RPA@r2SCAN gives tetragonal Pd2PtV3 (space group P4/mmm, tetragonal) an energy of formation of -0.38 eV per atom. GGA-PBEsol predicts that Ba2NiPtRu2Ge4 (space group P-4m2) (+2.25% biaxial strain in the (001) plane) has a volume of 20.5 Å³ per atom. r²SCAN gives Ca3MgZn2N2Bi2 (space group Pm) a reflectance at 589 nm of 36.49 %, a refractive index at 589 nm of 3.925, an extinction coefficient at 589 nm of 0.683, a refractive index at 193 nm of 1.344 and an extinction coefficient at 193 nm of 1.910. LDA gives CH4N2Se (space group Pmc21) (+5.4% shear strain between [100] and [001]) a mean electron mass of 1.62 electron masses. r²SCAN predicts that rhombohedral Pt3Te2 (space group R32, rhombohedral) has a volume of 21.3 Å³ per atom. CHGNet 0.3.0 (machine-learned potential) gives orthorhombic AgCuGeHgSe4 (space group Ama2, orthorhombic) (+2.4% uniaxial strain along [100], other dimensions held) an energy relative to the unstrained cell of 2.398 meV/atom and a uniaxial stress, positive in tension of 1.299 GPa. HSE gives monoclinic BaClTe (space group C2/m, monoclinic) a computed smallest direct gap of 2.523 eV and a hole mass (harmonic mean over directions) of 1.125 m_e. GGA-PBEsol predicts that tetragonal Bi2CdLi2Mg (space group P-4m2, tetragonal) (remark: without LO-TO splitting) has a top optical phonon of 297 cm⁻¹. GGA-PBEsol predicts that β-CCuNS (space group P63mc, hexagonal) (-2.4% uniaxial strain along [1-100], other dimensions held) has a static permittivity of 5.7. r²SCAN gives tetragonal BaO6SnTiZr (space group P4mm, tetragonal) (-2.25% biaxial strain in the (001) plane) a volume of 14.0 Å³ per atom. HSE gives CaLaRu4Ge4 (space group P4/mmm) a volume of 18.3 Å³ per atom. r²SCAN predicts that TiW3Co8 (space group P3m1) (remark: doubtful: it includes the strain energy of another functional's geometry) has an energy of formation of 0.04 eV per atom. revTPSS gives triclinic P2Ru2SSe (space group P-1, triclinic) (P-1 order with 36% unlike pairs) a computed band gap of 0.48 eV. r²SCAN gives hexagonal BaO3Pd (space group P63/mmc, hexagonal) a lattice constant a of 5.703 Å, a lattice constant c of 5.258 Å, a density of 6.542 g/cm³ and a mean distance to the nearest neighbour of 2.182 Å. HSE gives Mg5TeSe4 (space group Immm) (-1% biaxial strain in the (100) plane) a computed smallest direct gap of 1.723 eV, a hole mass (harmonic mean over directions) of 0.434 m_e, an energy relative to the unstrained cell of 1.907 meV/atom and a mean in-plane stress, positive in tension of -1.399 GPa. PBEsol+U+SOC predicts that tetragonal Al3CuP2S2 (space group P-4m2, tetragonal) (on the lattice of CuAl3P2Se2) has an elastic constant C33 of 89.99 GPa, an elastic constant C44 of 47.45 GPa, a Poisson's ratio (Hill average) of 0.230, a longitudinal speed of sound in a polycrystal of 6.401 km/s, a transverse speed of sound in a polycrystal of 3.789 km/s and an elastic Debye temperature of 452.8 K.